Calculations on the Ir3Si(101) surface in I4/mcm (8.7 Å film) with r2SCAN+SOC yield a density of states within about 0.2 eV of the Fermi level of 0.725 states/eV per atom.